| Compound | Space group | Case | Theory | Calculated bandgap energy [eV] |
|---|---|---|---|---|
| NbNiSi2(100) surface | P4/nmm | 8.9 Å film | hybrid DFT (HSE06) | 0.0 |